DFT results

Task: estimate the DFT (r2SCAN) result for Nb₂MoN₃ in P6̄m2.
Answer: DOS within ~0.4 eV of EF 0.303 states/eV per atom

Task: estimate the DFT (r2SCAN) result for O substituting for N in MoN in P63/mmc (25% O).
Answer: DOS within ~0.4 eV of EF 0.543 states/eV per atom

Q: What does AM05+SOC give for VMo3N4 in P-3m1 (under -1% of biaxial strain in the (0001) plane)?
A: The DOS within ~0.4 eV of EF is 0.409 states/eV per atom.

Q: What does GFN1-xTB (tight binding) give for TiMoSe₄ in P6̄m2 (remark: doubtful: it relaxed to a cell whose proportions differ from the given one's by over 8%)?
A: The DOS within ~0.4 eV of EF is 0.646 states/eV per atom.